formula, space group, case, theory, calculated electronic band gap [eV]
TiTaAl₄, No. 63, "(010) surface plane, 12.2 Å thick film", WC, 0.00